## zinc-blende AlAs (F-43m), interstitial Mn
DFT-r2SCAN results
r_min(Mn–As), charge state q = +2: 2.50 Å
r_min(Mn–As), charge state q = +1: 2.44 Å
r_min(Mn–As), charge state q = 0: 2.48 Å